DFT results

When Y2Si4N7 in Cm, no. 8 is calculated with HSE, the calculated electronic band gap is 1.1 eV. When the (0001) surface of Bi2Te3-type In2Te3 in R-3m is calculated with r2SCAN+rVV10, the work function Φ is 5.5 eV.